Simulation summary

[rMGGAC] AlHf₄C₂As (space group P6̄m2), lattice parameters set to Hf₄SnC₂As values: reflectance at 589 nm = 46.38 %, refractive index at 589 nm = 2.963, extinction coefficient at 589 nm = 2.529, refractive index at 193 nm = 1.970, extinction coefficient at 193 nm = 1.769
[r²SCAN] TiCo₂PtAl₂ intermetallic (space group Amm2): density of states within about 0.2 eV of the Fermi level = 0.321 states/eV per atom, spin polarisation near the Fermi level = 76.59 %, largest spin moment on one atom = 1.226 μB